Simulation summary

| Compound | Case | Method | Remark | Total number of ruptured back bonds in the cell |
|---|---|---|---|---|
| O-covered Ir(100) at a coverage of 20.4 O atoms/nm², starting from the clean surface | 1.18 nm^2 surface supercell | r2SCAN+rVV10 | a rebuilt layer, which a real surface needn't reach; r2SCAN+rVV10's magnetism here may be an artefact; this coverage is unstable against its neighbours, or a lower structure was missed | 40 |
| cubic TaN(100) from a bare start, with 5.2 N per nm² substituted, each by 2 O | 0.77 nm^2 surface supercell | r2SCAN+rVV10 | a rebuilt layer, which a real surface needn't reach; the slab may be too thin; the starting surface has a lower form | 12 |